## gallium-doped ZrO2, monoclinic P21/c polymorph, 12.5% cation-site substitution, 3.12% of O sites vacant as compensation, 0% biaxial strain relative to the polar phase's (111) plane, lowest-energy orientation for this phase, one Zr28Ga4O62 SQS cell
r2SCAN+rVV10 results
remark: the monoclinic phase is strongly distorted
mean Born effective charge of Ga: 3.42 e
mean Born effective charge of Zr: 5.28 e
mean Born effective charge of O: -2.61 e

## wurtzite GaN with Be on 8.33% of the cation sites and Hf on 8.33% of the cation sites, stress-free, one quasi-random Ga40Be4Hf4N48 cell
r2SCAN+rVV10 results
mean Born effective charge of Ga (perpendicular to c): 2.65 e
mean Born effective charge of Ga (along c): 2.79 e
mean Born effective charge of Be (perpendicular to c): 1.87 e
mean Born effective charge of Be (along c): 2.01 e
mean Born effective charge of Hf (perpendicular to c): 3.53 e
mean Born effective charge of Hf (along c): 3.98 e